DFT results

1. monoclinic HfO2, Sc on the Hf site next to S on the O site, charge 0, spin 1/2, on the O site with 3 Hf at a mean 2.08 Å, about C1 symmetry, nucleus: S with 2 O at 2.35 to 2.62 Å, 1 Sc at 2.41 Å and 3 Hf at 2.44 to 2.85 Å, part of the defect and with the most spin: r²SCAN on HSE06 geometries (remark: this charge is never the stable one; the isotropic part lacks core polarization) isotropic hyperfine parameter a for ³³S 55.6 MHz, ³³S axial hyperfine coupling constant b (where A∥ = a + 2b) 55.7 MHz